At the r²SCAN+rVV10 level, monoclinic RbOH·3H2O in Pc (NSP calculation) shows a theoretical E_gap of 5.26 eV.
At the r2SCAN meta-GGA level, Li5AsF2 in P4/nmm shows a theoretical E_gap of 2.65 eV.
At the r2SCAN meta-GGA level, cubic Si3As4S12 in P-43m shows a theoretical E_gap of 1.23 eV.
According to r²SCAN+rVV10, Li2CoS2 in I-4m2 has a theoretical E_gap of 0.46 eV.